Computed values

Formula; Symmetry; Case; Functional; Energy per atom referenced to the Cm-ordered phase with 44% unlike pairs [meV atom⁻¹]
Cd2SSe; Cm; ordered, space group Cm, 50% unlike pairs; WC; -1.048